DFT results

Calculations on iron monoxide in C2/c, no. 15 (gap: HSE06, wavelength: 589, thickness: 500) with r2SCAN+U with independent particles and HSE06's gap yield a high-frequency dielectric constant ε∞ in the independent-particle approximation of 4.75. Measurements on FeO (Fm-3m) find an electronic permittivity of 11.13 (298 K, IR reflectivity).
With hybrid DFT (HSE06), we obtain for Ca3MgSn2 in I-42d a calculated bandgap of 1.05 eV.